Simulation summary

Within HSE, the (112̄0) facet of ordered InP₀.₂₅As₀.₇₅ [R3̄m, no. 166] (5.9 Å thin film) is found to have a density of states within about 0.2 eV of the Fermi level of 0.526 states/eV per atom.